[r²SCAN on HSE06 geometries] rutile (titanium dioxide), substitutional Pd on the Ti site (PdTi), charge +1, spin 1/2, about C1 symmetry, nucleus: Ti with 6 O at 1.89 to 2.04 Å, 4.57 Å from the atom with the most spin (remark: hardly checked against measurements for such a metal; a lower, rearranged state exists; in a test radical the isotropic part was over 25% off the all-electron value): ⁴⁷Ti isotropic hyperfine coupling constant = -0.28 MHz, axial component of the ⁴⁷Ti hyperfine tensor, (A∥ − a_iso)/2 = -0.12 MHz